Within r²SCAN, Li₂TlAsS₄ (I4̄2m, #121) is found to have a CBM effective mass of 1.00 mₑ.